- tetragonal scandium nickel silicide ScNi<sub>2</sub>Si<sub>2</sub> [No. 139]: HISS calculated energy band gap 0.0 eV
- Mg3TaN3 [Cmcm], -2% biaxial strain in the (100) plane: DFT (PBEsol) (remark: doubtful: so small a gap may close between the k-points) calculated energy band gap 0.0 eV
- tetragonal SnGe<sub>3</sub>Pb<sub>6</sub> [No. 119]: vdW-DF2 calculated energy band gap 0.0 eV
- rhombohedral lithium silver chloride Li<sub>3</sub>AgCl<sub>4</sub> [No. 160], (0001) plane strained biaxially by +2%: DD-PBE0 calculated energy band gap 6.1 eV